First-principles data

HSE06 gives PdSnS2 (space group R-3m, no. 166) a lowest optical phonon frequency at Γ (imaginary shown as negative) of 96.71 cm⁻¹.